ωB97M-V/SMD//B3LYP-D4 run on HF-assisted H2O2 oxidation of the Si-Si bond of the Si model cluster Si(SiH3)3-SiH3 in aqueous solution, 3 additional explicit water molecules, 1 M preassociated etchant, stepwise oxidation (remark: this method missed its lab check) finished: relative electronic energy of the product complex (separated reactants set to zero) = -497.9 kJ mol⁻¹